First-principles data

Mo1 Ta1(1 1 0) surface (space group I4/mmm, #139), 4.8 Å slab
functional: r2SCAN+SOC
density of states within about 0.2 eV of the Fermi level: 0.994 states/eV per atom